Simulation summary

1. AlAs (space group F-43m, No. 216), uniaxial strain ⊥ (110), zero transverse strain: r2SCAN meta-GGA longitudinal stiffness coefficient in the linear elastic regime 145 GPa